Computed values

α-YSF (P4/nmm), (100) surface, 14.9 Å film; PBEsol; IP 5.54 eV
ordered MgGa4.5Al0.5 (P4/mmm), neutral Ga vacancy defect (v_Ga) (site 1 of 4), 24-atom supercell, referenced to the pure elements; optB88-vdW (remark: doubtful: it includes the strain energy of another functional's geometry); E_f -0.15 eV
GeSbTe3 (R-3), sheet, 2 layers; rVV10; IP 4.96 eV
(100) SrSnS2 surface (P21/m), slab thickness = 12.6 Å; PBEsol; E_surf 0.51 J/m²